Q: What does CCSD(T)//ωB97X-D3(BJ) give for e + GeCl3(OH) → Cl + GeCl2(OH)+ + 2e (dissociative ionization, gas phase) (remark: not checked against measurements)?
A: The thermodynamic threshold energy at 0 K is 12.12 eV.

Task: estimate the CCSD(T)//ωB97X-D3(BJ) result for ion-pair production in the gas phase (e + ZrH3Cl → ZrH3⁺ + Cl⁻ + e) (remark: not checked against measurements).
Answer: thermodynamic threshold energy at 0 K 9.19 eV

Task: estimate the scalar-relativistic r2SCAN result for the V + Ru system (two neutral atoms in free space) (lowest-energy electronic solution found, vs. two non-interacting atoms) (remark: not checked against measurements).
Answer: E_int at R = 0.6 Å 952.7 eV, E_int at R = 0.7 Å 526.5 eV and E_int at R = 0.8 Å 292.3 eV

Q: What does r²SCAN give for P on Si's site next to interstitial O in alpha-quartz SiO2 (space group P3221) (charge +1, C1 symmetry, atom: the defect's O, with 1 O and 1 P as neighbours)?
A: The Einstein frequency along the stiffest axis (all other atoms fixed) is 840 cm⁻¹, the middle principal Einstein frequency of the atom with the rest of the lattice held fixed is 654 cm⁻¹ and the single-atom vibrational frequency in the softest direction with all other atoms frozen is 318 cm⁻¹.

Q: What does RPBE//rev-vdW-DF2 give for the reaction Al(C2H5)2(Cp)* → Al(C2H5)2* + (Cp)* on Al/Sc-terminated Al3Sc(111) (remark: the reactant is unbound in this method, so this means little; the top lies below the separated reactants or products)?
A: The energy barrier for the surface reaction from the adsorbed initial state is -0.13 eV.

Q: What does LAK with a full core hole on r2SCAN geometries give for an O atom (of a hydroxyl; neighbours Ga at 1.89 Å (which has 4 O), Zn at 2.01 Å (5 O); H at 0.971 Å; 0.97 Å from the defect) at interstitial H (charge +1; as a hydroxyl; nearest metals Zn at 2.2 Å, Ga at 2.4 Å, In at 2.7 Å, Ga at 2.8 Å and In at 2.9 Å) in InGaZnO4 with an amorphous structure (remark: such values missed their lab check; a learned potential made the glass)?
A: The O K-edge XANES onset shift (same atom, with defect minus without) is 1.58 eV and the O K-edge XAS centroid shift vs. the same atom in the defect-free structure is 0.58 eV.

Q: What does transition-state theory on ωB97M-V//r2SCAN+rVV10 give for the reaction SiPh(OMe)3 → SiPh(OMe)2* + OMe* (SiPh(OMe)3 = trimethoxy(phenyl)silane) on a-Al2O3 (7.2 OH/nm²) (2.22 nm² supercell, gas pressure 10 Pa) (remark: r2SCAN+rVV10 missed its lab check on sticking probabilities; one patch of a glass that a learned potential made; the slab has a lower form; with estimated vibrations)?
A: The decadic logarithm of the rate coefficient in s⁻¹ for reaction out of the adsorbed state at 250 °C is 1.2.

Q: What does PBEsol + Kubo-Greenwood give for a random distribution of ruthenium vacancies in intermetallic Ru2Al3 (space group #139) (concentration 15% on the ruthenium sublattice, 6.0 per 100 sites overall, frozen ions, orientationally averaged) (remark: not checked against measurements)?
A: The residual resistivity ρ0 is 115 micro-ohm cm and the specific residual resistivity of the defects ρ0/c is 19 μΩ cm per % of sites.

Task: estimate the PBEsol ΔSCF on r2SCAN+rVV10 geometries result for an F atom (bonded to Ta; F-Ta 1.88 Å) of intact adsorbed TaF5 on clean Ru(0001) (0.99 nm⁻² coverage) (remark: not checked against measurements; a charge-transfer final state, so the main line may lie higher).
Answer: core-level shift (CLS) of F 1s, after addition of the surface's pre-adsorption work function, with respect to F bonded to Ta and 1.84 Å from its heavy neighbour in the free TaF5 molecule -4.19 eV

Q: What does transition-state theory on rev-vdW-DF2//r2SCAN+rVV10 give for H2O adsorbed on a full inhibitor layer of butanal (bound by butanal + H* → C4H9O*; 3.0 per nm²) on hydroxylated m-ZrO2(-111) surface (4.5 bridging OH/nm²) (1.33 nm² surface unit cell) (remark: r2SCAN+rVV10 missed its lab check on layers' densities and losses)?
A: The Arrhenius parameter Ea of molecular desorption at 250 °C is 1.07 eV, the log10(k_des/s⁻¹) for molecular desorption at 150 °C is 4.1, the log10(k_des/s⁻¹) for molecular desorption at 250 °C is 6.5, the log10(k_des/s⁻¹) for molecular desorption at 350 °C is 8.2 and the log10(k_des/s⁻¹) for molecular desorption at 450 °C is 9.3.

Q: What does a collision-limit estimate on CCSD(T)//PBE0-D3(BJ) give for the gas-phase reaction MgCl(NH2) → MgCl + NH2 (remark: not checked against measurements)?
A: The common logarithm of an upper bound on the high-pressure-limit rate constant in s⁻¹ at 200 °C is -21.1, the common logarithm of an upper bound on the high-pressure-limit rate constant in s⁻¹ at 300 °C is -14.4 and the common logarithm of an upper bound on the high-pressure-limit rate constant in s⁻¹ at 400 °C is -9.7.

Task: estimate the HSE result for an interstitial N2 molecule in amorphous In-Ga-Zn oxide (In:Ga:Zn = 1:2:1) (next to a void, where at charge 0 it settles as molecular N2, both N atoms lacking metal bonds, Fermi level at the bottom of the conduction band, N2 gas as the reference state) (remark: a learned potential made the glass; not checked against measurements; without dispersion; one site in one model).
Answer: formation energy in charge state 0 1.33 eV

Task: estimate the DFT-LDA result for WSe2 (4 layers, stacked AbA BcB CaC AbA) (stacking order: bottom → top, anions: uppercase, doping: symmetric dual gate, carrier temperature: 300 K, geometry: fixed) (remark: not checked against measurements).
Answer: fractional carrier population of layer 3 from the bottom at an n-type doping of 1×10¹³ cm⁻² 0.24, fractional carrier population of layer 4 from the bottom at an n-type doping of 1×10¹³ cm⁻² 0.08, fractional carrier population of layer 1 from the bottom at an n-type doping of 3×10¹³ cm⁻² 0.31, fractional carrier population of layer 2 from the bottom at an n-type doping of 3×10¹³ cm⁻² 0.33, fractional carrier population of layer 3 from the bottom at an n-type doping of 3×10¹³ cm⁻² 0.24 and fractional carrier population of layer 4 from the bottom at an n-type doping of 3×10¹³ cm⁻² 0.12

Task: estimate the RPBE//r2SCAN+rVV10 result for the etch step (*N)SiF3 + HCl(g) → *NH + SiClF3(g) (HCl breaking the last Si-N back bond; once the site has reacted with 2 HF) on non-crystalline Si3N4 with areal densities of 4.3 fluorine atoms/nm² and 4.3 NH groups/nm² (Si site with initial Si-F bond lengths of 1.57, 1.57 and 1.58 Å and Si-N of 1.68 Å, cleavage of the 1.68 Å bond, 1.16 nm² surface cell) (remark: not checked against measurements; its edge-sharing tetrahedra may be unusually reactive; one patch of a glass that a learned potential made; one site of one small amorphous model; the reference surface relaxed to a lower form; the surface is metastable, as it has a lower form).
Answer: overall reaction energy (isolated reactants to isolated products) -0.28 eV, ΔE_rxn from isolated reactants to adsorbed products (before desorption) -0.08 eV and desorption energy of the gas-phase product -0.20 eV

Q: What does r2SCAN with spin–orbit coupling give for LaCu2Ge2 (space group I4/mmm) (r2SCAN structure)?
A: The ρλ along the a axis at constant λ is 17.1 ×10⁻¹⁶ Ω m², the resistivity–mean free path product for transport along c, constant-λ approximation is 13.3 ×10⁻¹⁶ Ω m² and the resistivity-mean free path product ρλ in the constant-λ approximation (from the orientationally averaged conductivity) is 15.6 ×10⁻¹⁶ Ω m².

Task: estimate the r²SCAN result for P substituting for Mo at the coincidence interface of tetragonal MoSi2(110) with Ta-terminated WC-type TaN(0001) (substitution at the most open Mo site, coverage one solute per 0.71 nm², 4 and 9 surface cells matched, relative rotation 0.1°, TaN strained 2.8% and 2.5%) (remark: not checked against measurements; an idealized interface, with no sites tried inside the TaN).
Answer: segregation energy relative to a substitutional site in bulk MoSi2 (negative = favorable segregation) -4.00 eV

Task: estimate the r²SCAN result for a Hf_Cu center in copper dialuminide (space group #140).
Answer: Hf magnetic moment 0.0 μ_B, relaxation volume 19.2 Å³, nearest Hf–Cu separation 2.58 angstrom and nearest Hf–Al separation 2.64 angstrom

Task: estimate the ωB97M-V/SMD//B3LYP-D4 result for the second intermediate in the aqueous cleavage of the In-O bond of In(OH)2(H2O)-OIn(OH)2(H2O) (a cluster model of In2O3) by oxalic acid (3 further explicit waters, etchant at 1 mol/L, a path on which the metal first binds the new group; at this point: with the bond whole and a new group other than water on the metal).
Answer: In(central)–O(leaving) Wiberg index 0.34, IAO partial charge of the central In 1.58 e and leaving-oxygen IAO charge -0.87 e

Task: estimate the RPBE//rev-vdW-DF2 result for CH3 on Al/Co-terminated CoAl(110) (remark: the same calculation in rev-vdW-DF2 missed its lab check on binding energies).
Answer: G_ads (harmonic), 10 Pa, 200 °C -0.47 eV, G_ads (harmonic), 10 Pa, 300 °C -0.22 eV and G_ads (harmonic), 10 Pa, 400 °C 0.02 eV

Q: What does RPBE give for the hop of a host Al atom into an adjacent Al vacancy in intermetallic PtAl (space group #198) (jump vector (-0.19, 0.31, 0.5) in fractional coordinates, jump length 3.02 Å) (remark: not checked against measurements)?
A: The migration barrier is 0.96 eV.

Task: estimate the scalar-relativistic LDA result for the Ne + Cr system (two neutral atoms in free space) (lowest-lying state found, central collision (b = 0), energy in the centre-of-mass frame) (remark: not checked against measurements).
Answer: minimum approach distance at an energy of 1000 eV 0.401 angstrom and minimum approach distance at an energy of 3000 eV 0.2503 angstrom

Q: What does detailed balance with unit sticking on r2SCAN+rVV10//rev-vdW-DF2 give for PtO on Pt(111) (remark: the same calculation in rev-vdW-DF2 missed its lab check on binding energies)?
A: The log₁₀ of the desorption rate coefficient in s⁻¹ at 200 °C is -27.8, the log₁₀ of the desorption rate coefficient in s⁻¹ at 300 °C is -20.1 and the log₁₀ of the desorption rate coefficient in s⁻¹ at 400 °C is -14.7.

Task: estimate the r²SCAN result for polar orthorhombic (Pca21) Hf0.5Zr0.5O2 with Y on 6.25% of the cation sites and compensating vacancies on 1.56% of the O sites (film orientation (111), biaxial strain +3%, one Hf15Zr15Y2O63 SQS, switching path: uniform, via tetragonal) (remark: not checked against measurements; the tetragonal structure is distorted).
Answer: polarization switching barrier 11.9 meV per formula unit, energy of the switched state relative to the initial state, with the dopant sites unchanged 7.3 meV per formula unit and spontaneous polarization Ps (half the switched charge along c) 33.9 μC/cm2

Q: What does r2SCAN-D4//PBE0-D3(BJ) give for the gas-phase reaction Nb(NEtMe)5 + H2O → Nb(NEtMe)4(OH) + HNEtMe (remark: not checked against measurements)?
A: The ΔrH(298 K) is -54.0 kJ mol⁻¹.